DFT results

Fe 2-atom cluster supported on TiN(111) with a complete O layer occupying the next layer of N sites, non-reacted adsorption configuration by RPBE (remark: the same calculation in r2SCAN+rVV10 missed its lab check; an idealized termination) -> E(heaped or upright) − E(flat-lying) 0.33 eV